compound  case  theory  zero-point vibrational energy (ZPVE) correction to the barrier height, measured from the adsorbed state [eV]  ZPE contribution to the saddle-point energy relative to the separated reactants [eV]  zero-point energy correction to the adsorption energy before reaction [eV]  ZPE correction to the reaction energy, separated reactants → separated products [eV]
Cl-terminated Si(001)-(2×1) under −3.0% biaxial strain  reaction H2(g) + Cl* → H* + HCl(g) (exchange with a surface group; the two bonds swap partners) at a surface Si atom, 2.22 nm² surface cell  r2SCAN+rVV10  0.03  0.06  0.03  0.08